First-principles data

With DD-PBE0 on HSE06 geometries, we obtain for interstitial Si in 3C-SiC [F-43m] (3C polytype, charge +2, spin 1, about C3v symmetry, nucleus: Si with 4 C at 1.82 to 2.01 Å and 1 Si at 2.38 Å, 2.38 Å from the atom with the most spin, mean of 3 alike) (remark: the ground state is unsure; the cell is far too small for this state) a ∫(ρ↑ − ρ↓) dV over the atom's Voronoi cell of 0.035 electrons. Calculations on La on Hf's site next to Y on Hf's site in monoclinic HfO2 [P21/c] (charge -1, spin 1/2, about C1 symmetry, nucleus: Hf with 7 O at 2.01 to 2.33 Å, 2.06 Å from the atom with the most spin) with DD-PBE0 on HSE06 geometries (remark: this charge is never the stable one) yield a ∫(ρ↑ − ρ↓) dV over the atom's Voronoi cell of -0.014 electrons. Calculations on Au at a substitutional site neighboring a vanadium interstitial in diamond cubic Si (charge +2, spin 1, about C2v symmetry, nucleus: Si with 4 Si at 2.35 to 2.36 Å, 4.8 Å from the atom with the most spin, mean of 2 alike) with PBEsol on HSE06 geometries yield a ∫(ρ↑ − ρ↓) dV over the atom's Voronoi cell of 0.006 electrons. Calculations on S on P's site next to a vacancy of P in zinc-blende InP [F-43m] (charge +1, spin 1/2, about C1 symmetry, nucleus: P with 4 In at 2.54 to 2.56 Å, 2.56 Å from the atom with the most spin) with r²SCAN on HSE06 geometries (remark: this charge is never the stable one) yield a ∫(ρ↑ − ρ↓) dV over the atom's Voronoi cell of 0.080 electrons. Calculations on the La_Hf–Ta_Hf pair in ordered Hf0.5Zr0.5O2 [Pc, #7] (polar orthorhombic phase, Hf and Zr in alternate (001) planes, charge -1, spin 1/2, about C1 symmetry, nucleus: Zr with 7 O at 2.04 to 2.26 Å, 3.45 Å from the atom with the most spin) with PBEsol on HSE06 geometries yield a ∫(ρ↑ − ρ↓) dV over the atom's Voronoi cell of 0.028 electrons.